First-principles data

| formula | symmetry | case | functional | remark | result |
|---|---|---|---|---|---|
| ordered GaP<sub>0.6</sub>As<sub>0.4</sub> | C2, no. 5 | shear strain of +2.25% between the [010] and [001] directions | PBEsol | - | energy relative to the unstrained cell 2.086 meV/atom; shear stress 1.414 GPa |
| Tl3AsS3 | R3m | -0.8% biaxial strain in the (0001) plane | vdW-DF-cx | - | energy relative to the unstrained cell 0.447 meV/atom; mean in-plane stress, positive in tension -0.357 GPa |
| ordered Rb<sub>1.5</sub>K<sub>0.5</sub>CuSb | Pm, no. 6 | uniaxial ε_[100] = -3.6%, ε<sub>⊥</sub> = 0 | r2SCAN | - | energy relative to the unstrained cell 4.352 meV/atom; uniaxial stress, positive in tension -1.076 GPa |
| KHBr<sub>2</sub> | I4/mcm, no. 140 | shear strain of +4.5% between the [001] and [100] directions | PBEsol | - | energy relative to the unstrained cell 0.908 meV/atom; shear stress 0.237 GPa |
| AGS | P3m1, no. 156 | [11-20] axis strained uniaxially by -3% | PBEsol | - | energy relative to the unstrained cell 4.486 meV/atom; uniaxial stress, positive in tension -2.702 GPa |
| LiF2H | R-3m | +4.5% biaxial strain in the (11-20) plane | rSCAN | - | energy relative to the unstrained cell 14.82 meV/atom; mean in-plane stress, positive in tension 6.696 GPa |
| cinnabar cadmium telluride | - | shear strain of +4.5% between the [11-20] and [1-100] directions | SevenNet-0+D3(BJ) (machine-learned potential) | - | energy relative to the unstrained cell 2.352 meV/atom; shear stress 0.527 GPa |
| TiCoSi | Pnma, no. 62 | ε<sub>biax</sub> = -0.8% in the (001) plane | SevenNet-l3i5 (machine-learned potential) | - | energy relative to the unstrained cell 1.208 meV/atom; mean in-plane stress, positive in tension -1.873 GPa |
| TiNbRu2Co2 | Imm2 | +2.25% biaxial strain in the (010) plane, other dimensions held | MACE-MPA-0 (machine-learned potential) | - | energy relative to the unstrained cell 20.06 meV/atom; mean in-plane stress, positive in tension 9.527 GPa |
| Cd4Zn2S3Te3 | Cm | +1% biaxial strain in the (001) plane, other dimensions held | r2SCAN | - | energy relative to the unstrained cell 1.785 meV/atom; mean in-plane stress, positive in tension 1.187 GPa |
| In<sub>5</sub>GaSb<sub>5</sub>As | P3m1, no. 156 | (0001)-plane biaxial strain: +1.5%, cell clamped out of plane | PBEsol | - | energy relative to the unstrained cell 4.750 meV/atom; mean in-plane stress, positive in tension 1.519 GPa |
| cesium bismuth telluride | C2/m, no. 12 | ε<sub>biax</sub> = +2% in the (100) plane | PET-OMAD-S (machine-learned potential) | - | energy relative to the unstrained cell 4.552 meV/atom; mean in-plane stress, positive in tension 0.971 GPa |
| Sr<sub>3</sub>BiO<sub>6</sub> | R-3, no. 148 | [0001] axis strained uniaxially by -0.5% | MACE-MPA-0 (machine-learned potential) | - | energy relative to the unstrained cell 0.114 meV/atom; uniaxial stress, positive in tension -0.424 GPa |
| dithallium telluride | P-3m1, no. 164 | ε<sub>biax</sub> = +3% in the (0001) plane | PBEsol | doubtful: it relaxed to a cell whose proportions differ from the given one's by over 8% | energy relative to the unstrained cell 6.049 meV/atom; mean in-plane stress, positive in tension 0.969 GPa |
| ordered Mg<sub>0.6</sub>Hg<sub>0.2</sub>Zn<sub>0.2</sub>S | R3m, no. 160 | ε<sub>biax</sub> = +1% in the (11-20) plane | PBEsol | - | energy relative to the unstrained cell 1.280 meV/atom; mean in-plane stress, positive in tension 0.969 GPa |
| Cd3HgS2Se2 | R3m | +1.6% biaxial strain in the (11-20) plane, other dimensions held | Stillinger-Weber (force field) | - | energy relative to the unstrained cell 5.685 meV/atom; mean in-plane stress, positive in tension 2.112 GPa |